Calculated properties

CoGaSn (F-43m); r²SCAN; E<sub>f</sub>: 0.00 eV atom⁻¹
Ta2Si3As (P3112); r²SCAN; E<sub>f</sub>: -0.33 eV atom⁻¹
tetragonal NaNiVO<sub>4</sub> (#91); r²SCAN; E<sub>f</sub>: -2.12 eV atom⁻¹
Ti8TaSi15O47N (P1); r2SCANh; E<sub>f</sub>: -3.08 eV atom⁻¹
Sr9Bi4O3 (I4mm); r²SCAN; E<sub>f</sub>: -1.84 eV atom⁻¹
triclinic Ni<sub>7</sub>Pd<sub>3</sub>Au<sub>2</sub> (#2); r²SCAN; E<sub>f</sub>: 0.06 eV atom⁻¹
TiVSe4 (P2/m); r2SCAN+rVV10; E<sub>f</sub>: -1.07 eV atom⁻¹
Ag9In4 (P-43m); r²SCAN; E<sub>f</sub>: -0.06 eV atom⁻¹
monoclinic BaSb<sub>2</sub> (#11); r²SCAN; E<sub>f</sub>: -0.90 eV atom⁻¹
trigonal Li<sub>3</sub>CuAl<sub>2</sub>O<sub>4</sub>F<sub>2</sub> (#164); r²SCAN; E<sub>f</sub>: -2.75 eV atom⁻¹
triclinic Ti<sub>4</sub>N<sub>5</sub> (#2); r²SCAN; E<sub>f</sub>: -1.74 eV atom⁻¹
triclinic GdAl<sub>22</sub>O<sub>34</sub> (#2); r²SCAN; E<sub>f</sub>: -3.25 eV atom⁻¹
C15 HfW2 (Fd-3m); GGA-PBEsol; E<sub>f</sub>: -0.15 eV atom⁻¹
CdZn3In2Al2As4S4 (P1); r²SCAN; E<sub>f</sub>: -0.69 eV atom⁻¹
Pr2CI2 (P-3m1); rev-vdW-DF2; E<sub>f</sub>: -0.91 eV atom⁻¹
monoclinic KHf<sub>5</sub>Se<sub>8</sub> (#12); r²SCAN; E<sub>f</sub>: -1.47 eV atom⁻¹
Lu2BiScS6 (C2/m); r2SCAN+rVV10; E<sub>f</sub>: -1.73 eV atom⁻¹
trigonal Rb<sub>4</sub>InHf<sub>3</sub>SbO<sub>12</sub> (#156); GGA-PBEsol; E<sub>f</sub>: -2.43 eV atom⁻¹
tetragonal SrRu<sub>2</sub>O<sub>8</sub> (#82); r²SCAN; E<sub>f</sub>: -1.28 eV atom⁻¹
hexagonal Re<sub>4</sub>CN (#187); GGA-PBEsol; E<sub>f</sub>: -0.12 eV atom⁻¹
tetragonal TiWFe<sub>2</sub>Os<sub>2</sub>Al<sub>2</sub> (#122); r²SCAN; E<sub>f</sub>: -0.39 eV atom⁻¹
tetragonal BaCd<sub>2</sub>BeO<sub>4</sub> (#121); HSE; E<sub>f</sub>: -1.79 eV atom⁻¹
tetragonal lead(II) oxide (#85); HSE06+D3; E<sub>f</sub>: -1.02 eV atom⁻¹; vs experimental value: PbO (litharge, P4/nmm): formation enthalpy = -219 kJ/mol (298 K)
BiZr8Te15 (Pm); r²SCAN; E<sub>f</sub>: -1.00 eV atom⁻¹
tetragonal Zr<sub>5</sub>AgHg<sub>2</sub> (#139); r²SCAN; E<sub>f</sub>: -0.12 eV atom⁻¹
tetragonal BaLa<sub>4</sub>Dy<sub>4</sub>Ru<sub>6</sub> (#123); r²SCAN; E<sub>f</sub>: -0.25 eV atom⁻¹
tetragonal Sr<sub>3</sub>AlHO<sub>4</sub> (#140); r²SCAN; E<sub>f</sub>: -2.76 eV atom⁻¹
rhombohedral CrSnTe<sub>2</sub> (#166); r2SCAN+rVV10; E<sub>f</sub>: -0.27 eV atom⁻¹
tetragonal TiTaC<sub>2</sub> (#123); r²SCAN; E<sub>f</sub>: -0.90 eV atom⁻¹
Ta$_{2}$CsSe$_{4}$ (P$\bar{6}$m2, #187); r²SCAN; E<sub>f</sub>: -1.14 eV atom⁻¹
tetragonal Ba<sub>39</sub>TcBi<sub>16</sub>O<sub>16</sub> (#139); r2SCAN+rVV10; E<sub>f</sub>: -1.87 eV atom⁻¹
trigonal TlIn<sub>2</sub>(BO<sub>3</sub>)<sub>3</sub> (#165); r2SCAN+rVV10; E<sub>f</sub>: -2.14 eV atom⁻¹